DFT results

| Formula | Symmetry | System | Method | Remark | Result |
|---|---|---|---|---|---|
| Na4TlI5 | Immm | - | HSE | - | formation energy -1.3 eV per atom |
| Hg4Mg8Te7SSe4 | P3m1 | - | HSE | doubtful: it includes the strain energy of another functional's geometry | energy of mixing from HgMg2S2Se and HgMg2Te2Se in the P3m1 structure 0.067 meV/atom |
| Ti8CO4 | P-4m2 | neutral vacant titanium site (next to 3 O), 26-atom simulation cell | LDA | - | density of states within about 0.4 eV of the Fermi level 0.660 states/eV per atom |
| La4Sb3Bi | I4/mmm | - | MACE-MPA-0 (machine-learned potential) | - | volume 36 Å³ per atom |
| rock-salt scandium monosulfide | - | substitutional fluorine impurity at the sulfur site, 1/16 substitution | GGA-PBEsol | - | density of states within about 0.4 eV of the Fermi level 0.540 states/eV per atom |
| GeBi4STe6 | P-3m1 | substitutional tin impurity at the bismuth site (next to 6 Te), 1/12 substitution | vdW-DF-cx | doubtful: it includes the strain energy of another functional's geometry | substitution energy 0.1 eV |
| BaTiBi3 | P63/mmc | (10-10) slab, 19.5 Å thick | r²SCAN | - | mean distance to the nearest neighbour 3.020 Å; distance between the film's outermost nuclei 17.82 Å; shortest distance between two atoms 2.843 Å |
| Y2NiF8 | C2/m | - | PET-OMat-S (machine-learned potential) | - | volume 13 Å³ per atom |
| Ga3Al5As4Sb4 | P1 | substitutional titanium impurity at the aluminum site (site 1 of 5), 1/10 substitution | GGA-PBEsol | - | lattice constant a 4.181 Å; lattice constant b 9.379 Å; lattice constant c 11.08 Å; mean distance from the doped site to its 4 nearest neighbours 2.603 Å; change in volume per atom 0.153 % |
| Ba3Rh3CuIr2Sn6 | F222 | - | SG4 | doubtful: it includes the strain energy of another functional's geometry | formation energy -0.5 eV per atom |
| Ti10Ge3Si3 | Amm2 | As substituting for Si (site 2 of 2), 1 in 6 | r²SCAN | - | substitution energy -0.6 eV |
| Sr2ZnSb2 | Cmc21 | (1 0 0) slab, 9.2 Å thick | HSE | - | ionization potential 4.0 eV |